Calculated properties

According to r²SCAN, the Ar_i defect in cubic ruthenium monosilicide (RuSi) [#221] (energetically most favorable site, Ar dislodges Si and takes its place, 8 Ru and 7 Si around Ar, host Si moved off regular sites) has a nearest Ar–Ru separation of 2.70 Å, a nearest Ar–Si separation of 2.92 Å and a distance from Ar to the nearest ideal Si lattice site (vacant) of 0.08 Å.